{"formula": "TS of the protolysis MoF₆(g) + CH₃SH(g) → Mo(CH₃S)F₅(g) + HF(g)", "case": "S = 0 pathway", "xc": "ωB97X-D3(BJ)", "Mo-F distance (breaking bond) [Å]": 2.15, "Mo-F Mayer bond order (breaking bond)": 0.50, "H-S distance (breaking bond) [Å]": 1.57, "H-S Mayer bond order (breaking bond)": 0.55, "Mo-S distance (forming bond) [Å]": 2.52, "Mo-S Mayer bond order (forming bond)": 0.90}